Computed values

| formula | space group | case | theory | remark | result |
|---|---|---|---|---|---|
| Ta | Im-3m | free-standing 0.47 nm thick (110) film, 2 atomic layers, 300 K, current along [1-1-1] | PBEsol on rescaled r²SCAN geometries | not checked against measurements | ballistic-limit G/W 10.5 G₀/nm; area-specific ballistic conductance G_bal/A 1.76 ×10¹⁵ S/m²; conductance per unit cross section relative to bulk in the ballistic limit 0.977; CRTA conductivity divided by the bulk value at identical τ 0.853 |
| hexagonal molybdenum monophosphide (MoP) | P-6m2 | free-standing 0.65 nm thick (11-20) film, [1-100] transport, 4 ML slab, 300 K | RPBE on rescaled r²SCAN geometries | not checked against measurements | ballistic-limit G/W 3.04 G₀/nm; area-specific ballistic conductance G_bal/A 0.362 ×10¹⁵ S/m²; conductance per unit cross section relative to bulk in the ballistic limit 0.606; CRTA conductivity divided by the bulk value at identical τ 0.218 |
| Pt | Fm-3m | free-standing 4.98 nm thick (111) film, 22 atomic layers, 300 K, current along [10-1] | GGA-PBEsol | not checked against measurements | ballistic-limit G/W 119 G₀/nm; area-specific ballistic conductance G_bal/A 1.85 ×10¹⁵ S/m²; conductance per unit cross section relative to bulk in the ballistic limit 0.864; CRTA conductivity divided by the bulk value at identical τ 0.721 |
| Ir | Fm-3m | free-standing 0.67 nm thick (111) film, 3 atomic layers, with 7.8 N atoms/nm² adsorbed in an ordered layer on the top face, 300 K, current along [1-21] | r2SCAN meta-GGA | not checked against measurements; the adsorbed layer is unstable against desorbing as molecules | ballistic-limit G/W 11.4 G₀/nm; area-specific ballistic conductance G_bal/A 1.33 ×10¹⁵ S/m²; conductance per unit cross section relative to bulk in the ballistic limit 0.669; CRTA conductivity divided by the bulk value at identical τ 0.443; ballistic conductance normalized to the clean-film value in the same crystallographic direction 0.650 |
| orthorhombic nickel monosilicide (NiSi) | Pnma | free-standing 0.77 nm thick (100) film, 12-atomic-layer slab, both surfaces Si-terminated, unrelaxed spacing of 0.87 Å to the subsurface Ni layer, T = 300 K, transport along [001] | r2SCAN meta-GGA | not checked against measurements | width-normalised ballistic conductance for a chemical potential shift of -0.2 eV 5.14 G₀/nm; width-normalised ballistic conductance for a chemical potential shift of -0.1 eV 4.40 G₀/nm; width-normalised ballistic conductance for a chemical potential shift of +0.1 eV 4.04 G₀/nm; width-normalised ballistic conductance for a chemical potential shift of +0.2 eV 4.33 G₀/nm |
| hexagonal elemental ruthenium (Ru) | P63/mmc | free-standing 1.07 nm thick (0001) film, 5 layers of atoms, upper face decorated with ordered nitrogen adatoms (7.9 nm⁻²), J ∥ [11-20], T = 300 K | PBEsol on rescaled r²SCAN geometries | not checked against measurements | ballistic-limit G/W 17.3 G₀/nm; area-specific ballistic conductance G_bal/A 1.26 ×10¹⁵ S/m²; conductance per unit cross section relative to bulk in the ballistic limit 0.857; CRTA conductivity divided by the bulk value at identical τ 0.574; ballistic conductance normalized to the clean-film value in the same crystallographic direction 0.697 |
| cubic IrAl | Pm-3m | free-standing 1.91 nm thick (110) film, [001] transport, 9 ML slab, 300 K | r2SCAN meta-GGA | not checked against measurements | ballistic-limit G/W 11.8 G₀/nm; area-specific ballistic conductance G_bal/A 0.482 ×10¹⁵ S/m²; conductance per unit cross section relative to bulk in the ballistic limit 1.49; CRTA conductivity divided by the bulk value at identical τ 1.30 |
| RuAl | Pm-3m | free-standing 0.42 nm thick (110) film, 2 atomic layers, 300 K, current along [001] | PBEsol + non-self-consistent spin-orbit coupling on rescaled r²SCAN geometries | not checked against measurements | width-normalised ballistic conductance for a chemical potential shift of -0.2 eV 5.67 G₀/nm; width-normalised ballistic conductance for a chemical potential shift of -0.1 eV 5.66 G₀/nm; width-normalised ballistic conductance for a chemical potential shift of +0.1 eV 4.53 G₀/nm; width-normalised ballistic conductance for a chemical potential shift of +0.2 eV 4.32 G₀/nm |
| hexagonal tantalum(III) nitride (TaN) | P-6m2 | free-standing 2.16 nm thick (0001) film, 15 atomic layers, Ta-terminated on both sides, T = 300 K, transport along [11-20] | RPBE on rescaled r²SCAN geometries | not checked against measurements; functionals differ widely on its moments | ballistic-limit G/W 9.14 G₀/nm; area-specific ballistic conductance G_bal/A 0.324 ×10¹⁵ S/m²; conductance per unit cross section relative to bulk in the ballistic limit 7.85; CRTA conductivity divided by the bulk value at identical τ 6.82 |
| cubic rhodium monosilicide (RhSi) | P213 | free-standing 0.54 nm thick (111) film, thickness: 8 atomic layers, surfaces: nonequivalent, top termination: Rh, cut 0.81 Å above the next Si layer, temperature: 300 K, current direction: [10-1] | PBEsol on rescaled r²SCAN geometries | not checked against measurements | width-normalised ballistic conductance for a chemical potential shift of -0.2 eV 1.85 G₀/nm; width-normalised ballistic conductance for a chemical potential shift of -0.1 eV 2.39 G₀/nm; width-normalised ballistic conductance for a chemical potential shift of +0.1 eV 2.27 G₀/nm; width-normalised ballistic conductance for a chemical potential shift of +0.2 eV 1.86 G₀/nm |
| NbAs | I41md | free-standing 1.77 nm thick (001) film, 12 atomic layers, unlike faces with the top one Nb-terminated, 300 K, current along the less conductive in-plane <100> axis | PBEsol on rescaled r²SCAN geometries | not checked against measurements | width-normalised ballistic conductance for a chemical potential shift of -0.2 eV 9.54 G₀/nm; width-normalised ballistic conductance for a chemical potential shift of -0.1 eV 8.80 G₀/nm; width-normalised ballistic conductance for a chemical potential shift of +0.1 eV 6.00 G₀/nm; width-normalised ballistic conductance for a chemical potential shift of +0.2 eV 4.86 G₀/nm |
| cubic elemental rhodium (Rh) | Fm-3m | free-standing 0.76 nm thick (100) film, 4 layers of atoms, upper face decorated with ordered oxygen adatoms (6.9 nm⁻²), J ∥ [011], T = 300 K | r2SCAN meta-GGA | not checked against measurements | width-normalised ballistic conductance for a chemical potential shift of -0.2 eV 13.0 G₀/nm; width-normalised ballistic conductance for a chemical potential shift of -0.1 eV 12.1 G₀/nm; width-normalised ballistic conductance for a chemical potential shift of +0.1 eV 13.6 G₀/nm; width-normalised ballistic conductance for a chemical potential shift of +0.2 eV 12.2 G₀/nm |